First-principles data

- 1T-tin diselenide [No. 164], +2% biaxial strain in the (0001) plane: PW91 calculated lowest direct band-gap energy E_dir 0.317 eV [lab value: unstrained SnSe2 (CdI2 type, P-3m1): smallest direct gap = 1.97 eV (single crystal, 77 K, allowed direct transitions, optical absorption edge)]
- Sn2Rb2H5Br [No. 123]: PBE (remark: doubtful) electronic density of states near the Fermi level (within about 0.2 eV) 0.061 states/eV per atom
- Pb2RbAsBr2 [No. 187]: PBE G_H 11.99 GPa, Hill-averaged Young's modulus 31.15 GPa, C11 37.14 GPa, C12 19.88 GPa, C13 17.18 GPa, C33 51.71 GPa
- B2 AlPd [No. 221], +1% biaxial strain in the (110) plane, other dimensions held: PBE (remark: without LO-TO splitting) highest-frequency Γ mode without LO–TO splitting 218 1/cm
- W2S3Se, two-dimensional crystal, +4% biaxial strain in its plane: PBE0@PBE calculated band-gap energy 2.0 eV
- MoWS4 [No. 187], +2% biaxial strain in the (0001) plane, other dimensions held: LDA (remark: without LO-TO splitting) highest-frequency Γ mode without LO–TO splitting 463 1/cm
- In2CuAgNi2 [No. 38]: LDA (remark: doubtful: it includes the strain energy of another functional's geometry) enthalpy of formation 0.0 eV atom⁻¹
- AlYN2 [No. 123]: PBEsol calculated lowest direct band-gap energy E_dir 0.483 eV